Computed values

According to r2SCAN-L, Mg2CoZn2Cu (C2/m, monoclinic) has a formation energy of -0.11 eV atom⁻¹.
According to HISS, Zr2MoAu (Fm-3m, cubic) (+2% biaxial strain in the (001) plane) (remark: without LO-TO splitting) has a top zone-centre optical mode of 206 cm⁻¹.